Compound; System; Functional; Remark; r(Si-H) [Å]; Smallest bond length d(Si–Si) [Å]; Longest Si–Si bond [Å]
H-terminated Si(100)-(2×1) (one H per dimer atom); "surface Si atom (bonded to H and 3 Si; 1.3 Å below the adsorbate-free surface's top heavy atom) beside reacted NF3 (split into FN (on Si) and 2 × F (on Si)), coverage 0.85 per nm²"; r²SCAN+rVV10; other products may be lower; 1.47; 2.33; 2.35